Simulation summary

amorphous InGaZnO₄ generated with a cooling rate of 3 K/ps, O atom (bonded to 3 Ga at 1.86 to 1.88 Å), quenched sample no. 3, free of defects
functional: r2SCAN with semicore states
remark: such values missed their lab check; a learned potential made the glass
¹⁷O QCC (C_Q): 6.38 MHz